Calculated properties

With AM05, we obtain for RbNaMgO<sub>2</sub> (space group C2/c) a reciprocal of the direction-averaged inverse hole effective mass of 5.865 m₀.

With r²SCAN, we obtain for LiCuP2 (space group C2/m) (remark: doubtful: the gap is so narrow that the bands may be inverted) a reciprocal of the direction-averaged inverse hole effective mass of 0.462 m₀.

With HISS, we obtain for AlInTe<sub>2</sub> (space group I222) a reciprocal of the direction-averaged inverse hole effective mass of 0.294 m₀.

Calculations on Al7GaP3As4Sb (space group Pm) with GGA-PBEsol yield a reciprocal of the direction-averaged inverse hole effective mass of 0.270 m₀, a G<sub>Hill</sub> of 40.33 GPa, an E<sub>VRH</sub> of 102.3 GPa, a highest Γ-point phonon frequency of the simulation cell of 425.9 cm^-1, an excess enthalpy over a mechanical mixture of Pm Ga<sub>8</sub>P<sub>3</sub>As<sub>4</sub>Sb and Pm Al<sub>8</sub>P<sub>3</sub>As<sub>4</sub>Sb of 1.848 meV/atom and a Hill-averaged Poisson ratio of 0.269.

Calculations on NaAlNH (space group P6<sub>3</sub>mc) with LDA yield a reciprocal of the direction-averaged inverse hole effective mass of 1.204 m₀.

With LDA, we obtain for NbRuAs (space group F-43m) (remark: doubtful: the gap is so narrow that the bands may be inverted) a reciprocal of the direction-averaged inverse hole effective mass of 0.603 m₀.

Calculations on AlGaB<sub>2</sub>Sb<sub>3</sub>As (space group Pm) with HSE yield a reciprocal of the direction-averaged inverse hole effective mass of 0.211 m₀ and an excess enthalpy over a mechanical mixture of Pm AlB<sub>3</sub>Sb<sub>3</sub>As and Pm AlGa<sub>3</sub>Sb<sub>3</sub>As of 34.77 meV/atom.

With HSE, we obtain for Fr<sub>2</sub>K<sub>2</sub>OI<sub>2</sub> (space group I4/mmm) (remark: doubtful) a reciprocal of the direction-averaged inverse hole effective mass of 2.969 m₀.

With r²SCAN, we obtain for KRbGeAs<sub>2</sub> (space group Ima2) a reciprocal of the direction-averaged inverse hole effective mass of 1.014 m₀, a highest Γ-point phonon frequency of the simulation cell of 271.9 cm^-1 and an excess enthalpy over a mechanical mixture of Ibam Rb<sub>2</sub>GeAs<sub>2</sub> and Ibam K<sub>2</sub>GeAs<sub>2</sub> of 3.369 meV/atom.

Calculations on BaSiP<sub>2</sub>O<sub>8</sub> (space group C2/m) with r²SCAN+D4 (remark: doubtful) yield a reciprocal of the direction-averaged inverse hole effective mass of 2.136 m₀.

Calculations on Mg<sub>4</sub>Zn<sub>2</sub>S<sub>3</sub>Se<sub>3</sub> (space group P3m1) with GGA-PBEsol yield a reciprocal of the direction-averaged inverse hole effective mass of 0.525 m₀, a G<sub>Hill</sub> of 18.73 GPa, an E<sub>VRH</sub> of 50.65 GPa, a single-crystal elastic constant C11 of 84.07 GPa and a single-crystal elastic constant C12 of 45.57 GPa.

Calculations on SnHf<sub>2</sub>SiO<sub>8</sub> (space group C2/m) with GGA-PBEsol yield a reciprocal of the direction-averaged inverse hole effective mass of 1.869 m₀, a G<sub>Hill</sub> of 114.4 GPa, an E<sub>VRH</sub> of 292.9 GPa, a v<sub>t</sub> (polycrystal) of 3.814 km s⁻¹ and a θ<sub>D</sub>^el of 566.9 K.

Calculations on LiTaIrIn (space group F-43m) with HSE (remark: doubtful) yield a reciprocal of the direction-averaged inverse hole effective mass of 0.355 m₀.

Calculations on BeCdSi<sub>2</sub>As<sub>4</sub> (space group I-4) with TASK yield a reciprocal of the direction-averaged inverse hole effective mass of 0.245 m₀.

With rVV10, we obtain for CoPS<sub>4</sub> (space group C2/m) a reciprocal of the direction-averaged inverse hole effective mass of 1.195 m₀, a G<sub>Hill</sub> of 32.78 GPa, an E<sub>VRH</sub> of 80.74 GPa and a Hill-averaged Poisson ratio of 0.232.

With r²SCAN-L, we obtain for BeZnS<sub>2</sub> (space group Pmn2<sub>1</sub>) (remark: doubtful) a reciprocal of the direction-averaged inverse hole effective mass of 0.781 m₀.

With LDA, we obtain for CdZn<sub>3</sub>W<sub>4</sub>O<sub>16</sub> (space group P2) (remark: doubtful) a reciprocal of the direction-averaged inverse hole effective mass of 1.127 m₀.

Calculations on KNaPbHgCl<sub>6</sub> (space group R3) with LDA yield a reciprocal of the direction-averaged inverse hole effective mass of 1.001 m₀.

With EV93, we obtain for AgAuAs<sub>2</sub>O<sub>4</sub> (space group Pm) (remark: doubtful) a reciprocal of the direction-averaged inverse hole effective mass of 0.640 m₀.

Calculations on CsKLi<sub>2</sub>Sn<sub>2</sub>S<sub>4</sub> (space group Cm) with r²SCAN yield a reciprocal of the direction-averaged inverse hole effective mass of 1.442 m₀ and a highest Γ-point phonon frequency of the simulation cell of 453.5 cm^-1.

Calculations on InAl<sub>2</sub>PAs<sub>2</sub> (space group I-4m2) with MGGAC yield a reciprocal of the direction-averaged inverse hole effective mass of 0.323 m₀.

Calculations on CsBaBr<sub>3</sub> (space group I4/mcm) with r²SCAN (remark: doubtful) yield a reciprocal of the direction-averaged inverse hole effective mass of 1.928 m₀.

Calculations on FrNa2I2Br (space group Cm) with r²SCAN (remark: doubtful) yield a reciprocal of the direction-averaged inverse hole effective mass of 1.591 m₀.

With r²SCAN, we obtain for BeMg<sub>3</sub>Te<sub>4</sub> (space group Cm) a reciprocal of the direction-averaged inverse hole effective mass of 0.456 m₀ and a highest Γ-point phonon frequency of the simulation cell of 425.7 cm^-1.

Calculations on CsBrI<sub>2</sub> (space group R-3m) with TPSS (remark: doubtful) yield a reciprocal of the direction-averaged inverse hole effective mass of 2.076 m₀.

Calculations on HfGeO<sub>4</sub> (space group Cmmm) with WC yield a reciprocal of the direction-averaged inverse hole effective mass of 1.715 m₀.

With r²SCAN+D3(BJ), we obtain for InPCl<sub>6</sub> (space group P312) a reciprocal of the direction-averaged inverse hole effective mass of 1.848 m₀.

With SCAN+rVV10, we obtain for LaAgCdSb<sub>2</sub> (space group P3m1) (remark: doubtful: the gap is so narrow that the bands may be inverted) a reciprocal of the direction-averaged inverse hole effective mass of 0.139 m₀.

With SCAN+rVV10, we obtain for KNaH<sub>4</sub>N<sub>2</sub> (space group Pm) (remark: doubtful: the cell isn't fully relaxed) a reciprocal of the direction-averaged inverse hole effective mass of 1.383 m₀.

Calculations on Li2SnSe3 (space group Imm2) with SG4 yield a reciprocal of the direction-averaged inverse hole effective mass of 1.097 m₀.

With r²SCAN+D3(BJ), we obtain for C2I4S2 (space group P21/c) (remark: doubtful) a reciprocal of the direction-averaged inverse hole effective mass of 0.770 m₀.

With MS0, we obtain for Mg<sub>2</sub>Hg<sub>2</sub>Te<sub>3</sub>Se (space group Fmm2) a reciprocal of the direction-averaged inverse hole effective mass of 0.208 m₀ and an excess enthalpy over a mechanical mixture of P-4m2 MgHgTe<sub>2</sub> and P-4m2 MgHgSe<sub>2</sub> of 5.329 meV/atom.